Simulation summary

* PrOs2B2 in Fddd, (111) surface: RPBE RPBE energy barrier for N2 dissociation from the molecularly adsorbed state 1.43 eV, RPBE activation energy for N2 dissociation from the gas phase 0.38 eV, dissociative chemisorption energy of N2 with fragments on neighbouring sites at the RPBE level -0.89 eV, RPBE energy of the N2 dissociation transition state relative to the gas-phase molecule and clean surface 0.38 eV, RPBE molecular adsorption energy of N2 -1.05 eV
* cubic Cs2PbCl6 (cesium lead chloride) in Fm-3m, no. 225: r2SCAN+rVV10 crystal density 4.09 g/cm3, decomposition energy (negative if stable) -67 meV/atom, cohesive energy 3.08 eV atom⁻¹
* rhombohedral Cu3GeS3Cl in R3m, no. 160, element: Cu, temperature: 600, vacancies: 0: PET-MAD, by classical dynamics (remark: an upper limit) log10 of the Cu tracer diffusivity (or its upper bound) at 600 K in the defect-free crystal from universal MLIP molecular dynamics -8.07 cm²/s, log ionic conductivity log₁₀ σ_Cu at 600 K, or its upper bound, from universal-potential MD simulations of the ideal crystal -3.30 S/cm
* PdPtSi in C2/m: r2SCAN net magnetic moment μ 0.00 μ_B/atom
* orthorhombic Na2ZrF6 (sodium zirconium fluoride) in Immm, no. 71: r2SCAN enthalpy of formation -3.60 eV atom⁻¹
* GaAs doped to 10^19.25 cm⁻³ with zinc, grown at 875 °C in 10^−1 bar of hydrogen with the anion chemical potential a fraction 0.5 of the way from the anion-poor to the anion-rich limit, and subsequently annealed at 475 °C: HSE (33% exact exchange) defect and phase energies in mass action (remark: in holes, at the solubility limit) log10 doping limit (cm⁻³) 20.04
* MgV2Rh2 in I4/mmm: PBEsol average volume per atom 13.8 Å³ per atom
* trigonal Ba2NH3 in P3m1, no. 156: r2SCAN crystal density 4.30 g/cm3, cohesive energy 3.29 eV atom⁻¹